Computed values

amorphous InGaZnO4, O atom (bonded to 1 In, 1 Ga and 1 Zn; 3.55 Å from the defect) at interstitial H (charge -1; as a hydroxyl; nearest metals Zn at 2.2 Å, Ga at 2.4 Å, Ga at 2.6 Å, In at 2.7 Å and Ga at 3.1 Å) | HSE06 on r2SCAN geometries (remark: such values missed their lab check; a learned potential made the glass; the structure isn't a minimum in HSE06; metals trap two of the electrons, and in HSE06 such forms are almost never as stable as charge +1; includes a lasting rearrangement of the glass) | ¹⁷O quadrupolar coupling constant C_Q: 6.10 MHz
amorphous SiO2 with 4.1 OH per nm², HfI4 adsorbed on a full inhibitor layer of bis(dimethylamino)dimethylsilane (bound by SiMe2(NMe2)2 + H* → SiC4H12N* + C2H7N; 2.1 per nm²), less one molecule per cell,, 1.45 nm² cell | HSE06-D3(BJ)//r2SCAN+rVV10 (remark: not checked against measurements; one patch of a glass that a learned potential made; the reference layer relaxed to a lower form; the slab has a lower form) | molecular E_ads, negative for exothermic adsorption: -1.12 eV